Computed values

GGA-PBEsol gives the (001) tantalum disilicide surface [I4/mmm] (8.2 Å film) (remark: doubtful: it includes the strain energy of another functional's geometry) a surface formation energy of 2.10 J/m2.
GGA-PBEsol predicts that the (010) orthorhombic dinickel germanide surface (7.6 Å film) has a surface formation energy of 1.83 J/m2.